DFT results

compound & symmetry & case & theory & remark & result \\
\hline
gallium phosphide & - & Mn-on-Ga substitution, net spin 4 μB at charge 0 and 5 μB at charge -1 & HSE06 & such energies were too low in their lab check & E$_{em}$^vert (e⁻ capture, initial q = 0) 1.89 eV; vertical electron photoionization energy of the defect in charge state -1 2.08 eV; vertical emission energy for radiative hole capture at charge state -1 0.18 eV; vertical excitation energy from the VBM to the defect level, initial charge state 0 0.37 eV \\
c-indium oxide & - & Zn-on-In substitution complexed with an In vacancy, on the In site with 6 O neighbours at a mean 2.18 Å and the In site with 6 O neighbours at a mean 2.19 Å, net spin 2 μB at charge 0 and 1 μB at charge -1 & r²SCAN & the host also self-traps holes; such energies were too low in their lab check & vertical emission energy for radiative hole capture at charge state -1 0.23 eV \\
anatase titanium dioxide & - & Cu-on-Ti substitution, net spin 2 μB at charge -1 and 1 μB at charge -2 & DD-r²SCAN & the host also self-traps holes; such values missed their lab check & vertical emission energy for radiative hole capture at charge state -2 0.87 eV; vertical excitation energy from the VBM to the defect level, initial charge state -1 2.91 eV \\
zircon-type ZrSiO$_{4}$ & - & N-on-O substitution, net spin 1 μB at charge +2 and 0 μB at charge +1, in a metastable form at charge +1 & DD-r²SCAN & one charge is never the lowest (negative U); the same atoms are lower as another defect; such values missed their lab check & E$_{em}$^vert (e⁻ capture, initial q = +2) 4.10 eV; vertical electron photoionization energy of the defect in charge state +1 6.78 eV; vertical emission energy for radiative hole capture at charge state +1 0.90 eV; vertical excitation energy from the VBM to the defect level, initial charge state +2 3.58 eV \\
monoclinic zirconia & P2$_{1}$/c & Pb-on-Zr substitution, net spin 1 μB at charge -1 and 0 μB at charge -2 & HISS & one charge is never the lowest (negative U); such values missed their lab check & E$_{em}$^vert (e⁻ capture, initial q = -1) 1.52 eV; vertical electron photoionization energy of the defect in charge state -2 3.79 eV \\
beta-gallium oxide & C2/m & Li-on-Ga substitution complexed with an O vacancy, on the Ga site with 6 O neighbours at a mean 2.00 Å and the O site with 3 Ga neighbours at a mean 1.87 Å, net spin 1 μB at charge -1 and 0 μB at charge -2, in a metastable form at charge -1 & HISS & one charge is never the lowest (negative U); the host also self-traps holes; such values missed their lab check & vertical emission energy for radiative hole capture at charge state -2 1.81 eV; vertical excitation energy from the VBM to the defect level, initial charge state -1 4.88 eV \\
HfZrO4 & Pc & interstitial N, net spin 1 μB at charge +2 and 0 μB at charge +1, in a metastable form at charge +1 & HSE06 & the host also self-traps holes; such energies were too low in their lab check & vertical emission energy for radiative hole capture at charge state +1 0.09 eV; vertical excitation energy from the VBM to the defect level, initial charge state +2 3.33 eV \\
monoclinic IGZO & P2/m & Sn-on-Ga substitution complexed with a Ga vacancy, with its cations ordered, net spin 1 μB at charge +1 and 2 μB at charge 0, in a metastable form at charge +1 & HSE06 & may be a broken-symmetry spin state; one charge is never the lowest (negative U); the spin is unsure; such energies were too low in their lab check & E$_{em}$^vert (e⁻ capture, initial q = +1) 1.39 eV; vertical excitation energy from the VBM to the defect level, initial charge state +1 1.63 eV \\